Calculated properties

## Ta<sub>3</sub>V<sub>3</sub>Rh<sub>2</sub> in R32, rhombohedral, neutral rhodium vacancy (Vac<sub>Rh</sub>), 32-atom host supercell
DFT (r2SCAN) results
density of states within about 0.4 eV of the Fermi energy: 0.919 states/eV per atom